Calculated properties

* ZrSnTe (No. 129): PBE bulk modulus B 83 GPa
* In₂Te₅ (diindium pentatelluride) (No. 87): PBEsol bulk modulus B 20 GPa